TaNi (P21/m) was studied in DFT-HSE06, where its density of states within about 0.2 eV of the Fermi energy equals 0.659 states/eV per atom and its mean Fermi speed equals 4.164 10⁵ m/s.
Within DFT-r2SCAN, BaCuInSn2 (Imm2) (on the lattice of BaPtInSn2) is found to have a density of states within about 0.2 eV of the Fermi energy of 0.284 states/eV per atom, a Drude ħω_p (rms average over x, y and z) of 3.943 eV and a (ρλ)_avg over directions of 24.78 10⁻¹⁶ Ω m².
PtCuAgSb (F-43m) was studied in LAK, where its density of states within about 0.2 eV of the Fermi energy equals 0.298 states/eV per atom and its mean Fermi speed equals 7.744 10⁵ m/s.
Pt2Mo-type MoNi2 was studied in DFT (LDA), where its density of states within about 0.2 eV of the Fermi energy equals 0.717 states/eV per atom and its mean Fermi speed equals 3.851 10⁵ m/s.